compound, space group, system, theory, remark, result
Sc2InN3, "P-3m1, No. 164", at 8 GPa, r2SCAN0, -, theoretical minimum direct energy gap 4.332 eV
Cd2Hg3Te5, "R3m, No. 160", -, GGA-PBEsol, -, c44 12.14 GPa; Poisson's ratio (Hill) 0.349; polycrystalline P-wave velocity 2.922 km/s; polycrystalline transverse sound velocity 1.408 km/s; θD from the mean sound velocity 144.9 K
NiTe, R-3m, +2% uniaxial strain along [1-100], DFT-LDA, -, theoretical bandgap energy 0.00 eV
V2Ni, "P-3m1, No. 164", -, PET-OMat-S (machine-learned potential), without LO-TO splitting, ω_max(Γ) 272 cm-1